Within optB88-vdW//rev-vdW-DF2, the reaction H2O* → OH* + H* on Mo(321) precovered with 3.0 (CH3)3CN per nm² (1.67 nm² cell) (remark: the same calculation in rev-vdW-DF2 missed its lab check on clean surfaces' barriers; the layer has a lower arrangement that the search missed; counts from the reactant's rearranged layer; the top may be too high, as its layer is in a higher form than the reactant's; the search may have missed a lower arrangement of the layer; the clean surface's cell may differ in width) is found to have a transition-state destabilization relative to the clean surface, both energies referenced to the gas (positive = less stable) of 0.09 eV.
Within rev-vdW-DF2, H loss from SiH$_3$Cl* to give SiH$_2$Cl* and H* on the Si-terminated (10$\bar{1}$2) facet of TaSi$_2$ already carrying 7.9 Br adatoms per nm² (1.53 nm² cell) (remark: this method missed its lab check on clean surfaces' barriers; the layer has a lower arrangement that the search missed; the surface itself rearranges; may include a further rebuilding of the surface; it binds differently on the clean surface) is found to have a transition-state destabilization relative to the clean surface, both energies referenced to the gas (positive = less stable) of 1.74 eV.
H$_2$* dissociation to 2 H* on Ir(211) + 2.2 MeCp/nm² (1.82 nm² cell) was studied in rev-vdW-DF2 (remark: this method missed its lab check on clean surfaces' barriers; the barrier may be too high, as the path starts above the reactants' lowest state; the saddle is mainly another motion than the bond's breaking; the clean surface's value is doubtful; the clean surface's cell may differ in width), where its transition-state destabilization relative to the clean surface, both energies referenced to the gas (positive = less stable) equals 0.35 eV.
Within RPBE//rev-vdW-DF2, the conversion of adsorbed HCOOH to adsorbed HCOO plus adsorbed hydrogen on Rh(111) covered beforehand by 1.3 hfac per nm² (1.57 nm² cell, hfac: hexafluoroacetylacetonate) (remark: the clean surface's value is doubtful; the clean surface's cell may differ in width) is found to have a transition-state destabilization relative to the clean surface, both energies referenced to the gas (positive = less stable) of 0.16 eV.
the reaction AlCl3* → AlCl2* + Cl* on Al-terminated θ-CuAl2(001) precovered with 2.2 hfac per nm² (1.83 nm² cell, hfac: hexafluoroacetylacetonate) was studied in rev-vdW-DF2 (remark: this method missed its lab check on clean surfaces' barriers; the surface itself rearranges; counts from the reactant's rearranged layer; the search may have missed a lower arrangement of the layer; the clean surface's cell may differ in width), where its transition-state destabilization relative to the clean surface, both energies referenced to the gas (positive = less stable) equals 0.73 eV.
the reaction CH3OH* → CH3* + OH* on Ru(10-15) precovered with 1.2 dmpd per nm² (1.69 nm² cell, dmpd: 2,4-dimethylpentadienyl) was studied in RPBE//rev-vdW-DF2 (remark: the clean surface was searched harder than the layer; the clean surface's cell may differ in width), where its transition-state destabilization relative to the clean surface, both energies referenced to the gas (positive = less stable) equals 0.32 eV.
the Langmuir–Hinshelwood step Si$_3$H$_8$* + Cl* → SiH$_3$SiH$_2$SiH$_2$* + HCl* on Cl-precovered (9.1 Cl per nm²), Si-terminated NbSi$_2$(10$\bar{1}$2) (1.53 nm² cell) was studied in RPBE//rev-vdW-DF2 (remark: the layer has a lower arrangement that the search missed; the barrier may be too high, as the path starts above the reactants' lowest state; the surface itself rearranges; the search may have missed a lower arrangement of the layer; may include a further rebuilding of the surface; it binds differently on the clean surface), where its transition-state destabilization relative to the clean surface, both energies referenced to the gas (positive = less stable) equals 2.24 eV.
the reaction Pt(CH3)3(Cp)* → Pt(CH3)2(Cp)* + CH3* on Si-terminated PtSi(011) (axes b < a < c) precovered with 5.7 Cl per nm² (1.58 nm² cell) was studied in rev-vdW-DF2 (remark: this method missed its lab check on clean surfaces' barriers; the surface itself rearranges; it binds differently on the clean surface), where its transition-state destabilization relative to the clean surface, both energies referenced to the gas (positive = less stable) equals 1.05 eV.
Cl loss from Al(CH$_3$)$_2$Cl* to give Al(CH$_3$)$_2$* and Cl* on the Al-terminated (110) facet of Al$_3$Ta already carrying 15.1 F adatoms per nm² (1.4 nm² cell) was studied in rev-vdW-DF2 (remark: this method missed its lab check on clean surfaces' barriers; the layer has a lower arrangement that the search missed; the surface itself rearranges; counts from the reactant's rearranged layer; the search may have missed a lower arrangement of the layer; may include a further rebuilding of the surface; it binds differently on the clean surface; the clean surface's value is doubtful), where its transition-state destabilization relative to the clean surface, both energies referenced to the gas (positive = less stable) equals -0.84 eV.
the reaction TiI4* + Al* → TiI3* + AlI* on Al-terminated Al3Ti(110) precovered with 17.1 Al per nm² (1.4 nm² cell) was studied in rev-vdW-DF2 (remark: this method missed its lab check on clean surfaces' barriers; the surface itself rearranges; only an estimate, as no saddle converged), where its transition-state destabilization relative to the clean surface, both energies referenced to the gas (positive = less stable) equals 0.64 eV.
the reaction SiH3CH3* → SiH2CH3* + H* on Si-terminated Mo3Si(110) precovered with 11.1 C per nm² (1.35 nm² cell) was studied in r²SCAN+rVV10//rev-vdW-DF2 (remark: the same calculation in rev-vdW-DF2 missed its lab check on clean surfaces' barriers; the layer has a lower arrangement that the search missed; the surface itself rearranges; counts from the reactant's rearranged layer; may include a further rebuilding of the surface; it binds differently on the clean surface), where its transition-state destabilization relative to the clean surface, both energies referenced to the gas (positive = less stable) equals 1.26 eV.
Within rev-vdW-DF2, the Langmuir–Hinshelwood step Co(CH$_2$CHCH$_2$)(CO)$_3$* + H* → Co(CO)$_3$* + CH$_3$CHCH$_2$* on H-precovered (8.1 H per nm²), Si-terminated CoSi$_2$(111) (1.49 nm² cell) (remark: this method missed its lab check on clean surfaces' barriers; the layer has a lower arrangement that the search missed; the barrier may be far too high, as the path may not begin at the reactant's lowest pose; the clean surface's value is doubtful; only an estimate, as no saddle converged; it binds differently on the clean surface; the clean surface's cell may differ in width) is found to have a transition-state destabilization relative to the clean surface, both energies referenced to the gas (positive = less stable) of 0.11 eV.
Within r²SCAN+rVV10//rev-vdW-DF2, the reaction Ru(C6H6)(chd)* → Ru(chd)* + C6H6* on Al-terminated RuAl(100) precovered with 1.9 CH3CH(CH2)CH3 per nm² (1.61 nm² cell, chd: 1,3-cyclohexadiene) (remark: the same calculation in rev-vdW-DF2 missed its lab check on clean surfaces' barriers; only an estimate, as no saddle converged; it binds differently on the clean surface; the clean surface's value is doubtful) is found to have a transition-state destabilization relative to the clean surface, both energies referenced to the gas (positive = less stable) of -0.35 eV.
Within rev-vdW-DF2, the reaction Ni(dmap)2* → Ni(dmap)* + dmap* on Al/Ni-terminated NiAl(110) precovered with 21.9 Ni per nm² (1.64 nm² cell, dmap: 1-dimethylamino-2-propoxide) (remark: this method missed its lab check on clean surfaces' barriers; the program warned about an electronic state; the clean surface was searched harder than the layer; DFT didn't follow the whole path; it binds differently on the clean surface; the clean surface's value is doubtful) is found to have a transition-state destabilization relative to the clean surface, both energies referenced to the gas (positive = less stable) of -1.16 eV.